Simulation summary

trigonal LaLi2AgP2 (P-3m1) (+1.5% uniaxial deformation along [0001]) was studied in GW (G0W0 from r2SCAN), where its calculated min. direct gap equals 0.683 eV.
tetragonal zirconium orthogermanate (ZrGeO4) (I41/amd) (-1% (001) biaxial strain) was studied in DD-r2SCANH, where its calculated min. direct gap equals 7.435 eV.
orthorhombic Ba2KSbO5 (Immm) was studied in HSE, where its calculated min. direct gap equals 4.246 eV.
Within r2SCAN-L, tetragonal Ga2Se2Te (I41md) (+1% strain along [001], no Poisson relaxation) is found to have a calculated min. direct gap of 2.015 eV.
Within SCAN+rVV10, SrInS2Cl (C2/m) is found to have a calculated min. direct gap of 2.219 eV.
Within HSE, tetragonal Zn2Pb3Te5 (I-4m2) is found to have a calculated min. direct gap of 1.136 eV.
Measurements on unstrained CdSe (hexagonal, P63mc) find a band gap of 1.7 eV. wurtzite cadmium(II) selenide (+2% (10-10) biaxial strain) was studied in HSE, where its calculated min. direct gap equals 1.407 eV.
rhombohedral Ag2SrSe2 (R-3m) was studied in HSE, where its calculated min. direct gap equals 0.914 eV and its total energy with respect to the P-3m1 structure equals 89.56 meV atom⁻¹.